DFT results

* RuCu2Al6 (space group P-3m1, no. 164): DFT-PBE (remark: without LO-TO splitting) maximum zone-center phonon frequency (no LO-TO splitting) 294 cm-1
* BeZnS2(11-20) slab (space group R3m, no. 160), d_slab = 9.0 Å: hybrid DFT (HSE06) calculated band gap 3.70 eV
* ordered LiTa0.5Nb0.5O3 (space group R3, no. 146), neutral Nb vacancy defect (VNb), pure-element reservoirs, 40-atom supercell: DFT (r2SCAN) (remark: doubtful: it includes the strain energy of another functional's geometry) defect formation enthalpy ΔH_f 17.24 eV
* Al2Cd(1 0 0) slab (space group I4/mmm, no. 139), d_slab = 9.1 Å: DFT-PBE ⟨d_NN⟩ 2.815 Å, extent of the slab's atomic coordinates along the surface normal 7.666 Å, shortest nearest-neighbor distance 2.741 Å